Pb8Se3Te5 (Pmm2), neutral Se vacancy (site 3 of 3), 32-atom cell, from the pure elements; HSE06 (remark: doubtful: it includes the strain energy of another functional's geometry); formation energy E_f: 2.5 eV
Cu5SnAs (P4/mmm, no. 123); HSE06; near-Fermi-level density of states (DOS, window half-width ≈ 0.4 eV): 0.206 states/eV per atom
InGa5Sb6 (R3), neutral Sb interstitial, 24-atom cell, from the pure elements; r2SCAN+SOC (remark: doubtful: it includes the strain energy of another functional's geometry); formation energy E_f: 3.3 eV
WCoNi2 (I4/mmm, no. 139), (100) facet, film thickness 7.0 Å; vdW-DF2; near-Fermi-level density of states (DOS, window half-width ≈ 0.2 eV): 1.126 states/eV per atom